Simulation summary

We ran DFT-PBEsol on v_As^{0} in In2Ga2P3As (#42) (32-atom cell, from the pure elements) and found that its formation energy is 2.50 eV. When v_In^{0} (site 1 of 3) in InTe (#12) (36-atom cell, In-rich) is calculated with HSE06+D3(BJ) (remark: doubtful: it includes the strain energy of another functional's geometry), the formation energy is 2.92 eV. When In_Zn^{0} (site 2 of 3) in La2Pt3Zn4In (#115) (30-atom cell, from the pure elements) is calculated with DFT-PBEsol, the formation energy is 0.13 eV. We ran r2SCAN+SOC on a neutral Ir vacancy (next to 10 Ir and 2 Zr) in ZrIr7 (Fm-3m) (32-atom cell, Ir-rich) (remark: doubtful) and found that its formation energy is 2.02 eV. When v_Ti^{0} in Ti3Bi (#223) (32-atom cell, Ti-rich) is calculated with DFT-r2SCAN, the formation energy is 1.01 eV. When v_Au^{0} in BaSrAu4 (#191) (24-atom cell, from the pure elements) is calculated with rMS-RPBEl (remark: doubtful: it includes the strain energy of another functional's geometry), the formation energy is 0.95 eV. We ran SevenNet-0 (machine-learned potential) on a neutral Co-on-Ni antisite (site 2 of 3) in CoPt3Ni2 (C2/m) (36-atom cell, from the pure elements) and found that its formation energy is -0.15 eV. When v_Sb^{0} in Ni2SnSb (#187) (32-atom cell, from the pure elements) is calculated with AM05 (remark: doubtful: it includes the strain energy of another functional's geometry), the formation energy is 3.20 eV. When Sc_Al^{0} in Sc4InAlN6 (#25) (48-atom cell, from the pure elements) is calculated with DFT-r2SCAN, the formation energy is -2.12 eV. When v_Co^{0} in Mo2CoNi (#139) (32-atom cell, from the pure elements) is calculated with DFT-r2SCAN, the formation energy is 2.11 eV. We ran DFT-PBEsol on v_Ga^{0} (next to 2 Ga and 6 Mn) in Mn6Ga5 (#194) (44-atom cell, Ga-rich) and found that its formation energy is 1.23 eV. We ran DFT-r2SCAN on a neutral B vacancy in V2WB6 (P6/mmm) (27-atom cell, from the pure elements) and found that its formation energy is -0.22 eV. We ran DFT-HSE06 on a neutral Cu interstitial in SrMgCu2 (P63/mmc) (32-atom cell, from the pure elements) (remark: doubtful: it includes the strain energy of another functional's geometry) and found that its formation energy is 0.87 eV. When H_i^{0} in CaBi2O6 (#136) (36-atom cell, from the pure elements) is calculated with DFT-PBEsol, the formation energy is -1.80 eV. When v_Cd^{0} in Ti2CdC (#194) (32-atom cell, from the pure elements) is calculated with DFT-PBEsol, the formation energy is 1.90 eV. We ran r2SCAN+SOC on W_Mo^{0} in W2MoN3 (#5) (36-atom cell, from the pure elements) (remark: doubtful: it includes the strain energy of another functional's geometry) and found that its formation energy is 0.62 eV. We ran DFT-r2SCAN on S_Se^{0} (site 3 of 4) in SnGe2SSe2 (#1) (36-atom cell, from the pure elements) (remark: doubtful: it includes the strain energy of another functional's geometry) and found that its formation energy is -0.12 eV. We ran BEEF-vdW on a neutral Ni vacancy (next to 4 Al, 5 Co and 3 Ni) in Co2Ni3Al2 (C2/m) (28-atom cell, from the pure elements) (remark: doubtful: it includes the strain energy of another functional's geometry) and found that its formation energy is 1.45 eV. When O_i^{0} in Y3ZnGa3Ge2 (#157) (27-atom cell, from the pure elements) is calculated with DFT-PBEsol, the formation energy is -3.04 eV. We ran DFT-HSE06 on v_Al^{0} in Ti2MnPt2PdAl2 (#115) (32-atom cell, from the pure elements) (remark: doubtful: it includes the strain energy of another functional's geometry) and found that its formation energy is 2.95 eV. When F_i^{0} in Zn8SeTe7 (#8) (32-atom cell, from the pure elements) is calculated with DFT-PBEsol, the formation energy is -1.79 eV. We ran AM05 on a neutral F interstitial in RbAgSiF6 (P312) (27-atom cell, from the pure elements) (remark: doubtful: it includes the strain energy of another functional's geometry) and found that its formation energy is -1.13 eV. We ran GAM on Al_Hf^{0} in YHfNi2Al4 (#38) (32-atom cell, from the pure elements) (remark: doubtful: it includes the strain energy of another functional's geometry) and found that its formation energy is 1.67 eV. When v_Ru^{0} (14-fold site) in Ru3Ir2Cu2Al3 (#2) (30-atom cell, from the pure elements) is calculated with DFT-r2SCAN, the formation energy is 1.10 eV.